First-principles data

formula; symmetry; case; method; remark; formation energy E_f [eV]
W2MoReS8; Imm2, no. 44; neutral Mo on the W site (Mo_W), 24-atom cell, chemical potentials of the pure elements; MS1; doubtful: it includes the strain energy of another functional's geometry; -0.26
H3CuZnO3Cl; P21/m; neutral H vacancy (site 1 of 2), 36-atom cell, from the pure elements; r2SCAN+D3(BJ); -; 2.12
YNi12; I4/mmm, no. 139; neutral interstitial H atom (H_i), 26-atom cell, chemical potentials of the pure elements; SevenNet-l3i5 (machine-learned potential); -; -0.27
Pb2Cd5Te7; P1, no. 1; neutral Te-site vacancy (V_Te) (site 7 of 7), 28-atom cell, chemical potentials of the pure elements; r2SCAN meta-GGA; doubtful: it includes the strain energy of another functional's geometry; 2.13
ordered Ge0.125Si0.875; P-4m2, no. 115; neutral Ge-site vacancy (V_Ge), 64-atom cell, Ge-rich growth conditions; r2SCAN meta-GGA; -; 3.90
MgPd2Ga; P63/mmc, no. 194; neutral Pd on the Ga site (Pd_Ga), 32-atom cell, chemical potentials of the pure elements; r2SCAN meta-GGA; -; 1.34
FeIr4Al3; P4/mmm, no. 123; neutral Fe-site vacancy (V_Fe), 32-atom cell, chemical potentials of the pure elements; r2SCAN meta-GGA; -; 0.62
TiRu6Si5; C2/m, no. 12; neutral Ru-site vacancy (V_Ru) (next to 6 Ru, 7 Si and 1 Ti), 36-atom cell, chemical potentials of the pure elements; r2SCAN meta-GGA; doubtful; 2.09
Mg3Pt3Al2; P63/mcm, no. 193; neutral Pt interstitial (Pt_i), 32-atom cell, chemical potentials of the pure elements; r2SCAN+rVV10; doubtful: it includes the strain energy of another functional's geometry; 0.00
ordered In0.8Al0.2P0.8Sb0.2; Imm2, no. 44; neutral Al interstitial (Al_i), 30-atom cell, chemical potentials of the pure elements; r2SCAN meta-GGA; -; 3.01
Sc8C3N; R-3m; neutral Sc vacancy (next to 2 C and 1 N), 24-atom cell, from the pure elements; N12; doubtful: it includes the strain energy of another functional's geometry; 4.01
Hf3Ti2C2N3; R-3m; neutral C vacancy, 40-atom cell, from the pure elements; r2SCAN+SOC; doubtful: it includes the strain energy of another functional's geometry; 1.67
GaAl5N6; Amm2, no. 38; neutral Ga-site vacancy (V_Ga), 48-atom cell, chemical potentials of the pure elements; PET-OMat-S (machine-learned potential); -; 4.98
CaPS3; R-3, no. 148; neutral Ca interstitial (Ca_i), 40-atom cell, chemical potentials of the pure elements; r2SCAN+D3(BJ); -; -1.02
ordered Hf0.5Zr0.5GeAs; P4mm, no. 99; neutral Zr on the Hf site (Zr_Hf), 24-atom cell, chemical potentials of the pure elements; DFT (PBEsol); -; -0.29
Pt2Al; I4/mmm, no. 139; neutral Al-site vacancy (V_Al), 27-atom cell, Al-rich growth conditions; DFT (PBEsol); doubtful; 2.72